Computed values

Formula & Space group & Case & Functional & Remark & Result \\
\hline
Cl_O in amorphous In-Ga-Zn-O (In:Ga:Zn = 4:1:1) & - & O site with Zn–O = 2.02 Å and In–O = 2.16, 2.16, 2.39 Å before defect formation, E$_{F}$ = E$_{CBM}$, chemical potentials from ½Cl$_{2}$ and ½O$_{2}$ & HSE06 & a learned potential made the glass; not checked against measurements; one site in one model & formation energy (charge +1) 1.07 eV; formation energy (charge -1) 2.99 eV \\
surface reaction CHNH_ads → CH_ads + NH_ads over Ru(10-11) & - & - & r2SCAN+rVV10//rev-vdW-DF2 & not checked against measurements & reaction energy (each species adsorbed separately) -1.30 eV \\
HCN(ads) → CN(ads) + H(ads) on Si-terminated RhSi(011) (MnP type, axes b < a < c) & - & - & harmonic transition-state theory on RPBE//rev-vdW-DF2 & - & log10 of the forward rate constant in s⁻¹ (200 °C) 3.9; log10 of the forward rate constant in s⁻¹ (300 °C) 5.5; log10 of the forward rate constant in s⁻¹ (400 °C) 6.7; log10 of the backward rate constant in s⁻¹ (300 °C, per site at unit coverages) 1.3; log10 of the reaction probability per collision from the gas (300 °C) -7.5 \\
perovskite superlattice with SrTiO$_{3}$ and BaTiO$_{3}$ layered parallel to the (110) plane & - & layers 3 and 1 cation planes thick, respectively, unstressed cell, space group Pm & HSE06 on r2SCAN+rVV10 geometries & not checked against measurements & calculated band gap 3.49 eV \\
HfO$_{2}$:Gd (6.25 cat%) in the monoclinic P21/c phase with compensating V_O on 1.56% of sites & - & +3% biaxial strain relative to the polar phase's (001) plane, lowest-energy orientation for this phase, one Hf$_{30}$Gd$_{2}$O$_{63}$ SQS cell & LDA & not checked against measurements & mean static permittivity (at fixed strain) 17.6; static permittivity normal to the film (at fixed strain, with its long axis in the film's plane and its twofold axis in the film's plane) 19.4; mean optical permittivity 4.89; lowest principal static permittivity (at fixed strain) 15.2; middle principal static permittivity (at fixed strain) 18.1; highest principal static permittivity (at fixed strain) 19.4 \\
α-cristobalite SiO2(101) with 4.9 Si-CH3 per nm² & - & surface C atom (bonded to 3 H, and to O of the adsorbate; 0.3 Å above the adsorbate-free surface's top heavy atom) beside reacted atomic O (turned into CH3O (with CH3 from the slab, on Si)), coverage 0.61 per nm² & HSE06 ΔSCF on r2SCAN+rVV10 geometries & its lab check passed, but had no case like this; other products may be lower & core-level C 1s binding energy (from the vacuum level of the adsorbate-free surface, calibrated to one measured line) 291.62 eV \\
gas-phase negative ion formation via e⁻ + AlFI → AlF + I⁻ & - & - & r2SCAN-D4//ωB97X-D3(BJ) & not checked against measurements & thermochemical threshold energy at 0 K -1.20 eV \\
bixbyite indium(III) oxide & - & Mn diffusing interstitially, path: the lowest for long-range travel, charge +3 & r²SCAN & depends on the cell's size; a rival form or path lies close; the supercell may bias an open shell's anisotropy; not checked against measurements & slope of the migration barrier with tensile biaxial strain in the (001) plane (minimum over orientations) -67 meV/%; slope of the migration barrier with tensile biaxial strain in the (001) plane (maximum over orientations) -44 meV/%; slope of the migration barrier with tensile strain under uniaxial stress along [110] (minimum over orientations) -33 meV/%; slope of the migration barrier with tensile strain under uniaxial stress along [110] (maximum over orientations) 3 meV/% \\
Mo(110) (clean surface) & - & C atom (in C3H7Si; bonded to 2 H and 2 C) of reacted Si(nPr)Cl3 (split into C3H7Si (on Mo) and 3 × Cl (on Mo)), at a coverage of 0.89/nm² & PBEsol ΔSCF on r2SCAN+rVV10 geometries & not checked against measurements; other products may be lower; a charge-transfer final state, so the main line may lie higher & core-level C 1s binding-energy shift (relative to C bonded to 2 H and 2 C in gaseous Si(nPr)Cl3, after adding the adsorbate-free surface's work function) -1.58 eV \\
bare Cu(111) slab & - & reaction [CH3S]* + Ru(EtCp)2 → EtCp* + [CH3S]Ru(EtCp) (Ru(EtCp)2 = bis(ethylcyclopentadienyl)ruthenium) at a full inhibitor layer of methanethiol (bound by MeSH → CH3S* + ½ H2; 6.1 per nm²), less one molecule per cell,, 1.48 nm² supercell, gas pressure 10 Pa & transition-state theory on rev-vdW-DF2//r2SCAN+rVV10 & not checked against measurements; a lower path may exist; from a constrained structure, not a true saddle; the products lie above the transition state; with estimated vibrations & log10 of the rate constant of the reaction from the adsorbed state in s⁻¹ (250 °C) -12.6 \\
molybdenite (molybdenum disulphide) & P6$_{3}$/mmc, no. 194 & Ru at the Mo position & r2SCAN+rVV10 with HSE06 band edges & such peaks were too low in GaN & emission peak if radiative (electron capture at charge +1) 0.77 eV \\
wurtzite aluminum nitride & P6$_{3}$mc, no. 186 & Gd at the Al position, uncharged defects at 1E20/cm3, mean over crystal directions & PBEsol (partly with r2SCAN force constants) + T-matrix and Boltzmann transport & the same calculation in r2SCAN missed its lab check & reduction of the lattice thermal conductivity at 300 K 67 %; added thermal resistivity at 300 K 6.4 m K/kW \\